{"compound": "amorphous In-Ga oxide (In:Ga = 1:5)", "system": "O atom (bonded to 3 Ga; 3.12 Å from the defect) at an O vacancy (charge 0; the missing O was bonded to 3 Ga; nearest metals Ga at 1.5 Å, Ga at 1.6 Å, Ga at 2.1 Å, Ga at 3.3 Å and Ga at 3.4 Å)", "method": "HSE06 on r2SCAN geometries", "remark": "such values missed their lab check; a learned potential made the glass", "¹⁷O QCC (C_Q) [MHz]": 5.61}
{"compound": "amorphous In-Ga-Zn-O (In:Ga:Zn = 2:1:3)", "system": "O atom (bonded to 1 In and 3 Zn; 3.21 Å from the defect) at an O vacancy (charge 0; the missing O was bonded to 2 In and 2 Zn; nearest metals In at 1.6 Å, Zn at 1.8 Å, In at 2.3 Å, Zn at 2.5 Å and Zn at 3.4 Å)", "method": "LAK on r2SCAN geometries", "remark": "such values missed their lab check; a learned potential made the glass; the sign means little, as η is near 1", "¹⁷O QCC (C_Q) [MHz]": -1.78}
{"compound": "a-In-Ga-O (cation ratio In:Ga = 2:1)", "system": "O atom (bonded to 3 In; 3.92 Å from the defect) at an O vacancy holding one H (charge -1; as H on metal; the missing O was bonded to 2 In and 1 Ga; nearest metals Ga at 1.5 Å, In at 2.0 Å, In at 2.6 Å, In at 3.2 Å and Ga at 3.2 Å)", "method": "LAK on r2SCAN geometries", "remark": "such values missed their lab check; a learned potential made the glass; it may ionize in a larger cell; metals trap two of the electrons, and in HSE06 such forms are almost never as stable as charge +1", "¹⁷O QCC (C_Q) [MHz]": 5.43}
{"compound": "amorphous In-Ga-Zn-O (In:Ga:Zn = 1:1:4)", "system": "O atom (bonded to 1 Ga and 2 Zn; 2.89 Å from the defect) at an O vacancy holding one H (charge +1; as H on metal; the missing O was bonded to 1 In, 1 Ga and 2 Zn; nearest metals Ga at 1.8 Å, Zn at 2.0 Å, In at 2.5 Å, Zn at 2.6 Å and Ga at 3.2 Å)", "method": "r2SCAN", "remark": "such values missed their lab check; a learned potential made the glass", "¹⁷O QCC (C_Q) [MHz]": 5.68, "quadrupole asymmetry parameter η": 0.87}
{"compound": "a-In-Ga-O (cation ratio In:Ga = 1:1)", "system": "O atom (bonded to 2 In and 1 Ga; 3.06 Å from the defect) at an O vacancy with one H 3.2 Å away (charge -1; as H on metal; the missing O was bonded to 1 In and 2 Ga; the metals nearest to the vacant site are In at 1.7 Å, Ga at 1.7 Å, Ga at 2.2 Å, Ga at 2.6 Å and Ga at 3.5 Å)", "method": "HSE06 on r2SCAN geometries", "remark": "such values missed their lab check; a learned potential made the glass; metals trap two of the electrons, and in HSE06 such forms are almost never as stable as charge +1; includes a lasting rearrangement of the glass", "¹⁷O QCC (C_Q) [MHz]": 5.67}
{"compound": "amorphous In-Ga oxide (In:Ga = 1:2)", "system": "O atom (neighbours Ga at 1.86 Å (which has 4 O), In at 2.02 Å (4 O), In at 2.34 Å (5 O); 1.7 Å from the defect) at an O vacancy (charge +2; the missing O was bonded to 2 In and 1 Ga; nearest metals In at 1.6 Å, Ga at 2.6 Å, In at 2.6 Å, Ga at 3.1 Å and Ga at 3.6 Å)", "method": "r2SCAN", "remark": "such values missed their lab check; a learned potential made the glass; includes a lasting rearrangement of the glass", "¹⁷O QCC (C_Q) [MHz]": 7.22, "quadrupole asymmetry parameter η": 0.23}
{"compound": "a-Ga-Zn-O (cation ratio Ga:Zn = 1:5)", "system": "O atom (bonded to 4 Zn at 1.94 to 1.96 Å), defect-free, quenched sample 6", "method": "LAK on r2SCAN geometries", "remark": "such values missed their lab check; a learned potential made the glass", "¹⁷O QCC (C_Q) [MHz]": -1.71}
{"compound": "amorphous In-Ga-Zn-O (In:Ga:Zn = 2:3:1)", "system": "O atom (bonded to 1 In and 2 Ga; 3.14 Å from the defect) at an O vacancy (charge +2; the missing O was bonded to 1 In, 2 Ga and 1 Zn; nearest metals In at 2.0 Å, Ga at 2.0 Å, Zn at 2.2 Å, Ga at 2.4 Å and Ga at 3.4 Å)", "method": "LAK on r2SCAN geometries", "remark": "such values missed their lab check; a learned potential made the glass; includes a lasting rearrangement of the glass", "¹⁷O QCC (C_Q) [MHz]": 5.36}
{"compound": "a-In-Zn-O (cation ratio In:Zn = 1:5)", "system": "O atom (bonded to 4 Zn; 3.95 Å from the defect) at interstitial H (charge +1; as a hydroxyl; nearest metals Zn at 2.3 Å, Zn at 2.4 Å, Zn at 2.6 Å, Zn at 2.7 Å and Zn at 2.8 Å)", "method": "r2SCAN", "remark": "such values missed their lab check; a learned potential made the glass; includes a lasting rearrangement of the glass", "¹⁷O QCC (C_Q) [MHz]": -2.00, "quadrupole asymmetry parameter η": 0.81}
{"compound": "amorphous In-Ga-Zn-O (In:Ga:Zn = 3:2:1)", "system": "O atom (bonded to 4 In; 3.26 Å from the defect) at interstitial H (charge -1; as a hydroxyl; nearest metals In at 2.6 Å, Ga at 2.6 Å, In at 2.6 Å, In at 2.6 Å and Ga at 2.9 Å)", "method": "LAK on r2SCAN geometries", "remark": "such values missed their lab check; a learned potential made the glass; it may ionize in a larger cell; metals trap two of the electrons, and in HSE06 such forms are almost never as stable as charge +1", "¹⁷O QCC (C_Q) [MHz]": -1.43}
{"compound": "a-Ga-Zn-O (cation ratio Ga:Zn = 2:1)", "system": "O atom (bonded to 1 Ga and 2 Zn; 3.10 Å from the defect) at interstitial H (charge -1; as H on metal; nearest metals Ga at 1.6 Å, Zn at 2.1 Å, Zn at 2.8 Å, Ga at 2.9 Å and Zn at 3.5 Å)", "method": "HSE06 on r2SCAN geometries", "remark": "such values missed their lab check; a learned potential made the glass; usually not the lowest form at this charge; includes a lasting rearrangement of the glass", "¹⁷O QCC (C_Q) [MHz]": 5.91}
{"compound": "amorphous In-Ga-Zn-O (In:Ga:Zn = 2:1:1)", "system": "O atom (bonded to 2 In and 2 Ga; to 2 In and 1 Ga without the defect; 2.93 Å from the defect) at an O vacancy with one H 2.9 Å away (charge -1; as H on metal; the missing O was bonded to 2 In, 1 Ga and 1 Zn; the metals nearest to the vacant site are Ga at 1.6 Å, In at 1.9 Å, Zn at 2.3 Å, In at 2.3 Å and Zn at 3.0 Å)", "method": "r2SCAN", "remark": "such values missed their lab check; a learned potential made the glass; it may ionize in a larger cell; metals trap two of the electrons, and in HSE06 such forms are almost never as stable as charge +1", "¹⁷O QCC (C_Q) [MHz]": -2.24, "quadrupole asymmetry parameter η": 0.49}